Calculated properties

## zinc blende SiGe, (110) slab, H-capped slab of thickness 15.7 Å
LAK results
remark: doubtful: it includes the strain energy of another functional's geometry
γ (relative to bulk and molecular H<sub>2</sub>): 0.161 J m⁻²

## wurtzite SiC, (11-20) slab, H-capped slab of thickness 9.2 Å
r2SCAN+D4 results
remark: doubtful: it includes the strain energy of another functional's geometry
γ (relative to bulk and molecular H<sub>2</sub>): 0.159 J m⁻²

## Ge, (110) slab, H-capped slab of thickness 14.3 Å
PET-MAD-S 1.6 (machine-learned potential) results
γ (relative to bulk and molecular H<sub>2</sub>): 0.445 J m⁻²

## Si, (111) slab, H-capped slab of thickness 15.8 Å
DFT-PBE results
γ (relative to bulk and molecular H<sub>2</sub>): 0.110 J m⁻²